Calculated properties

At the r²SCAN level, a Zn atom (bonded to 4 O; 2.83 Å from the defect) at interstitial H (charge -1; as H on metal; nearest metals Ga at 1.6 Å, Zn at 1.7 Å, Zn at 2.8 Å, Ga at 3.1 Å and Zn at 3.4 Å) in amorphous Ga-Zn oxide (Ga:Zn = 1:2) (remark: such values missed their lab check; a learned potential made the glass; usually not the lowest form at this charge; includes a lasting rearrangement of the glass) shows a nuclear quadrupole coupling constant C_Q of ⁶⁷Zn of -28.7 MHz and an electric field gradient asymmetry parameter of 0.10.
At the r²SCAN level, a V_O–H pair near the orthorhombic HfO2(100)/amorphous SiO2 heterointerface (0.3 Å into the orthorhombic HfO2 from interface 1) (remark: one site in one model; the passivant doesn't stay bonded at the defect; its depth differs with its charge; not checked against measurements) shows an energy required to remove the H atom to a free neutral atom at fixed defect charge +2 of 0.86 eV, an energy required to remove the H atom to a free neutral atom at fixed defect charge 0 of 1.67 eV, a binding energy (positive if bound) relative to a free H atom (Fermi level at the VBM of orthorhombic HfO2) of 5.06 eV and a binding energy (positive if bound) relative to a free H atom (Fermi level at mid-gap of orthorhombic HfO2) of 2.61 eV.
According to HSE, Ge on Si's site next to Hf on Si's site in beta-Si3N4 in P63/m (net spin 0 μB at charge 0 and 1 μB at charge -1) (remark: one charge is never the lowest (negative U); the pair isn't bound at some charges; such energies were too low in their lab check) has an E_em for electron capture at q = 0 (vertical, if radiative) of 0.23 eV, a vertical electron photoionization energy of the defect in charge state -1 of 2.16 eV, a vertical transition energy for radiative hole capture, initial charge state -1 of 3.60 eV and a vertical excitation energy from the VBM to the defect level, initial charge state 0 of 5.53 eV.
At the DD-RSH-CAM level, substitutional P on the Al site in AlGaSb2 in P-4m2, No. 115 (an ordered alloy) shows a q_max (stable charge states) of 2 e and a lowest stable charge state of 0.00 e.
At the r2SCAN on r2SCAN+rVV10 geometries level, one Ar atom in TiSi2O6 (amorphous) (at one cell's lowest site, centred 3.26 Å from the nearest atom of the undisturbed glass, closest contact Ar to O 3.33 Å) (remark: not checked against measurements; a learned potential made the glass; bonds of the glass change) shows a solution energy (relative to the free gas, negative if bound) of -0.05 eV.
At the r²SCAN level, an unsupported (010) film with a thickness of 1.21 nm, made of palladium monosilicide in Pnma, No. 62 (7 atomic layers, 300 K, current along [100]) (remark: not checked against measurements) shows a ballistic-limit G/W (chemical potential shift Δμ = -0.2 eV) of 6.91 G₀/nm, a ballistic-limit G/W (chemical potential shift Δμ = -0.1 eV) of 8.25 G₀/nm, a ballistic-limit G/W (chemical potential shift Δμ = +0.1 eV) of 7.98 G₀/nm and a ballistic-limit G/W (chemical potential shift Δμ = +0.2 eV) of 7.92 G₀/nm.
According to r2SCAN ΔSCF, an O atom (of a hydroxyl; neighbours Zn at 2.01 Å (which has 4 O), In at 2.10 Å (5 O), In at 2.54 Å (6 O); H at 0.997 Å; 1.0 Å from the defect) at interstitial H (charge +1; as a hydroxyl; nearest metals Zn at 2.3 Å, Zn at 2.5 Å, In at 2.8 Å, In at 2.8 Å and In at 3.0 Å) in amorphous In-Zn oxide (In:Zn = 1:3) (remark: a learned potential made the glass; includes a lasting rearrangement of the glass; without the cell's charged background, about 0.2 eV higher per unit of positive charge) has an O 1s XPS binding energy shift vs. the mean over O atoms in the defect-free film of 1.01 eV.
According to r2SCAN on HSE06 geometries, Na on Sr's site next to Sc on Ti's site in tetragonal SrTiO3 in I4/mcm (charge -1, spin 1/2, about C1 symmetry, nucleus: Ti with 6 O at 1.86 to 2.07 Å, 2.05 Å from the atom with the most spin) (remark: this charge is never the stable one; some of the distortion may be the host's own; in a test radical the isotropic part was over 25% off the all-electron value) has an isotropic part of the ⁴⁷Ti hyperfine tensor of 4.67 MHz and a ⁴⁷Ti anisotropic hyperfine coupling b (A∥ = a + 2b) of -0.18 MHz.
According to r²SCAN, an N vacancy with added Cl near the interface of Al2SiO5 on GaN(0001) (1.5 Å into the GaN from interface 1, the Ga face, (0001), of GaN against Al2SiO5) (remark: one site in one model; shallow levels aren't counted) has a charge state stable throughout the band gap of GaN of 2 e.
According to RPBE + transition-state theory with a kT/h prefactor, a Si dangling bond (backed by three Si, a centre of the Pb family) near the interface of HfO2/SiO2 on Si(110) (0.8 Å into the Si from interface 4, the lower (110) face of Si against SiO2, total charge 0, reaction: Si• + H2 → Si-H + H) (remark: one path at one site in one model; the released atom ends up bonded, not free; the same calculation in HSE06 missed its lab check) has a log10(k_forward [s⁻¹]), ZPE included, at 125 °C of 8.0, a log10(k_forward [s⁻¹]), ZPE included, at 400 °C of 10.2, a log10(k_reverse [s⁻¹]) at 125 °C, incl. ZPE of 8.9 and a log10(k_reverse [s⁻¹]) at 400 °C, incl. ZPE of 10.8.
According to r2SCAN+rVV10, the reaction Hf* + 4 F* + 4 Sn(acac)2(g) → Hf vacancy + Hf(acac)4(g) + 4 SnF(acac)(g) at a top Hf atom (originally bonded to 6 F) on a-HfOF2 (1.39 nm² cell) (remark: this method missed its lab check on which materials etch; one site of one small amorphous model) has a ΔE_rxn per atom removed (overall reaction) of 1.99 eV.
According to optB88-vdW//rev-vdW-DF2, the reaction Ru(PhEt)(chd)* + O* → Ru(PhEt)* + cyclo[CH(O)CH2CH2CHCHCH]* on Ru(10-11) (PhEt: ethylbenzene, chd: 1,3-cyclohexadiene) (remark: this method puts whole depositions too far uphill; an adsorbed state has a lower form, perhaps behind a barrier) has a reaction energy with each species adsorbed separately of -2.01 eV.
At the r2SCAN+rVV10 level, the etch step (*O)3SiF + H2O(g) → (*O)2SiF(OH) + *OH (H2O breaking the Si-O back bond) on amorphous SiO2 with 1.4 × 10¹⁴ free OH groups/cm² (at the Si that starts bonded to F at 1.58, O at 1.63, O at 1.63 and O at 1.65 Å, whose 1.65 Å bond breaks, 1.45 nm² cell) (remark: one patch of a glass that a learned potential made; one site of one small amorphous model; the surface is metastable, as it has a lower form) shows a Si-O distance at the transition state (a bond that the reaction forms) of 1.73 Å, a O-H distance at the transition state (a bond that the reaction forms) of 1.62 Å, a scissile O–H bond length in the transition structure of 1.01 Å, a scissile Si–O bond length in the transition structure of 2.23 Å and a transition-state imaginary frequency ν‡ (lower limit) of 385 cm-1.
At the HISS level, interstitial oxygen in amorphous gallium zinc oxide (Ga:Zn = 1:1) (Fermi level at the conduction band minimum, against ½O2) (remark: a learned potential made the glass; not checked against measurements, and a related check on crystals missed) shows a standard deviation of the site-dependent formation energy for the charge state q = 0 of 0.22 eV and a standard deviation of the site-dependent formation energy for the charge state q = -2 of 0.49 eV.
At the r²SCAN level, As on Ga's site at the As core of the perfect 60° dislocation in GaAs in F-43m (Burgers vector 1/2⟨110⟩, line along ⟨110⟩, glide plane (111), core structure: glide set, with a 5/7 ring and a single period, one defect per 16.0 Å of line) (remark: not checked against measurements) shows an ε(+2/0) − E_VBM,bulk at the core of 0.34 eV, a charge transition level ε(+2/+1) in the bulk, relative to the VBM of 0.22 eV and a charge transition level ε(+1/0) in the bulk, relative to the VBM of 0.61 eV.
At the ωB97X-D3(BJ) level, the reactant complex of the gas-phase protolysis RhCl3 + HN(CH3)2 → Rh(N(CH3)2)Cl2 + HCl (singlet) (remark: a ground state's spin is unsure) shows a molar entropy at 298 K and 1 bar referenced to the isolated reactants of -171.8 J/(mol K).